First-principles data

1. underdense amorphous InGaZnO4 of density 5.53 g/cm³, O atom (neighbours Ga at 1.89 Å (which has 4 O), In at 2.10 Å (5 O), In at 2.11 Å (6 O)), quenched structure 2, no defects, broadening of 1 eV, energy axis shifted so the ZnO peak matches experiment: r²SCAN with a full core hole (remark: not checked against measurements; a learned potential made the glass) oxygen K-edge photoabsorption cross section at peak 1 of 3 0.94 Mb, maximum cross-section σ_max of O K-edge absorption peak 2 of 3 0.92 Mb, oxygen K-edge X-ray absorption cross section at peak 3 of 3 0.72 Mb